DFT results

Formula & Theory & r(Al···N) of the scissile bond in the transition structure [angstrom] & Magnitude of the imaginary frequency at the transition state in the rigid-slab approximation [cm⁻¹] & q$_{Bader}$(ads) at the TS [e] & ZPE correction to the forward barrier [eV] \\
\hline
the reaction AlH(N(CH3)2)* → AlH* + N(CH3)2* on Al-terminated NiAl(100) & rev-vdW-DF2 & 2.90 & 132 & -1.24 & -0.07 \\